{"formula": "ordered Si0.125Ge0.875N2", "sg": "R-3", "xc": "PBEsol", "energy of mixing from SiN2 and GeN2 in the Pa-3 structure [meV/atom]": 6.695}